Simulation summary

1. SiHF3···Al(CH3)2F product complex formed by gas-phase ligand exchange between SiF4 and AlH(CH3)2, multiplicity: singlet: PBE0-D3(BJ)//ωB97X-D3(BJ) (remark: not checked against measurements) enthalpy change from the free reactants at 298 K -87.5 kJ mol⁻¹
2. electron-impact cracking of BClBr2 gas to BClBr⁺ + Br + 2e⁻: r2SCAN-D4//ωB97X-D3(BJ) (remark: not checked against measurements) minimum energy thermochemically required for the reaction at 0 K 11.50 eV
3. Cu_2/RuO2(110) (clean surface), lowest-energy 2D structure, lying flat: DFT-PBEsol (remark: the slab's magnetism may be an artefact) smallest Cu-Cu separation within the cluster 2.36 angstrom, distance to the nearest surface O atom 1.90 angstrom, total Bader charge of the cluster 0.72 e, cluster-projected net spin moment, Hirshfeld scheme 0.0 μ_B, adhesion energy relative to the free cluster frozen in its supported geometry (positive = bound) 4.07 eV
4. a single Mo adatom on Co(0001) with Cr in a quarter of its top layer: RPBE (remark: the added element's arrangement is assumed) dTS(ad–Co), shortest, lowest-barrier hop 2.24 angstrom, height above the topmost atom of the clean surface at the saddle point of the lowest-barrier hop 1.56 angstrom, net Bader charge at the saddle point of the lowest-energy hopping path 0.19 e, magnitude of the Hirshfeld atomic spin population N↑ − N↓ of the adatom at the easiest hop's saddle point 0.37 μ_B
5. Ga2O3 in the amorphous state, Ga atom (neighbours O at 1.85, 1.85 and 1.87 Å; H at 1.59 Å; nearest metal Ga at 2.98 Å; 1.59 Å from the defect) at an O vacancy holding two H (charge +1; as one H on metal and a hydroxyl; the missing O was bonded to 3 Ga; nearest metals Ga at 1.9 Å, Ga at 1.9 Å, Ga at 2.5 Å, Ga at 3.3 Å and Ga at 3.5 Å): DFT-r2SCAN (remark: a learned potential made the glass; this form is never the stable one in HSE06) atomic s spin population ρs in the PAW sphere 0.006 electrons, p-orbital spin population in the atom's PAW sphere 0.006 electrons, local d spin magnetization in the PAW sphere 0.000 electrons
6. a-InGaZnO4 (cooling rate 3 K/ps), Ga atom (neighbours O at 1.81, 1.84 and 1.92 Å; H at 1.64 Å; nearest metal Zn at 3.05 Å; 1.64 Å from the defect) at an O vacancy holding two H (charge 0; as two H on metals; the missing O was bonded to 1 In, 1 Ga and 2 Zn; nearest metals Ga at 1.9 Å, Zn at 2.2 Å, In at 2.4 Å, Zn at 2.5 Å and Ga at 3.5 Å): HSE06 on r2SCAN geometries (remark: such values missed their lab check; a learned potential made the glass) ⁷¹Ga QCC (C_Q) -15.8 MHz, EFG tensor asymmetry 0.25
7. isolated Cu adatom at the B-type step (triangular microfacet) on Ru(0001): RPBE ΔE(terrace → step foot) -0.408 eV
8. Ta(CH3CH(CH2)CH3)Br4 on Al-terminated Al3Ta(110): optB88-vdW//rev-vdW-DF2 (remark: the same calculation in rev-vdW-DF2 missed its lab check) energy of formation from Ta(s), HBr(g), CH4(g) and H2(g) -2.86 eV
9. Ti in P63/mmc, inclusion of four cubically stacked layers on (0001), both faces together: DFT-r2SCAN (remark: rough) dilatation normal to the fault plane 0.16 angstrom
10. bare amorphous Al2O3 surface, reaction Ru(EtCp)2 → Ru(EtCp)* + EtCp* (Ru(EtCp)2 = bis(ethylcyclopentadienyl)ruthenium), 1.11 nm² periodic slab model: optB88-vdW//r2SCAN+rVV10 (remark: r2SCAN+rVV10 missed its lab check on barriers; one patch of a glass that a learned potential made; the saddle covers only part of the step) transition-state level, with the zero of energy at the separated reactants 0.34 eV
11. H-covered Si0.75Ge0.25(001)-2×1, strained to the lattice of Si (−1.0%), reaction H* + H* → H2(g) (recombinative desorption) at the two atoms of one dimer (Si-H and Si-H), 2.36 nm² cell: r2SCAN+rVV10 (remark: one random arrangement of the alloy) E_ZPE(TS) − E_ZPE(initial state) -0.10 eV, ΔE_ZPE of the reaction, with the products at infinite separation -0.16 eV
12. gaseous Zr(OtBu)3, name: tris(tert-butoxo)zirconium: PBE0-D3(BJ)//ωB97X-D3(BJ) (remark: not checked against measurements) VIE 5.79 eV, adiabatic IE 5.50 eV, vertical electron affinity 0.16 eV, adiabatic electron affinity (AEA) 0.24 eV, vertical detachment energy of the anion 0.26 eV
13. heavily indium-doped β-Ga2O3 (C2/m) with dopants occupying 4.17% of the gallium sites (1.6×10²¹ atoms/cm³), ordered array of neutral impurities, 6 nearest-neighbor O, pure host's r2SCAN lattice, local symmetry Cs, spin-orbit coupling neglected: TASK on r2SCAN geometries (remark: not checked against measurements) conduction band velocity normalized to the undoped band's at the level one electron per dopant would reach (corrected for the dopant array's band folding) 1, spectral weight of the unfolded conduction band at the level corresponding to one electron per dopant 99 %, indium admixture in the conduction band at the level reached if each dopant gave one electron 2.6 %, site-projected conduction-band weight (replaced atom, before doping, at the level reached with one electron per dopant) 2.1 %
14. ordered Ga0.125Al0.875N in Cm, monoclinic, Hf atom occupying an Al lattice site (Hf_Al), atomically ordered alloy, substitution at the 4b Wyckoff site, 4 neighbouring N atoms, average site–N distance 1.89 Å: DD-RSH-CAM (remark: spin-orbit coupling matters here, and is left out; less sure for a partly filled d or f shell; a charge may not be stable; a lower state may be missing; this method missed its lab check) (0/-2) CTL above the VBM 5.86 eV, (0/-2) CTL below the CBM 0.13 eV
15. reaction Mo(N(CH3)2)3* → Mo(N(CH3)2)2* + N(CH3)2* on Mo(111): RPBE//rev-vdW-DF2 (remark: the top lies below the separated reactants or products) forward activation barrier from the adsorbed reactant -0.01 eV
16. an SnS-type monolayer of GeSe, at -4% biaxial strain, uniform polarization reversal at fixed lattice, at the transition state: r2SCAN+rVV10 (remark: not checked against measurements) smallest Ge-Se separation for Ge atoms having 5 neighbors 2.49 angstrom, longest Ge–Se contact around Ge in 5-fold coordination 3.16 angstrom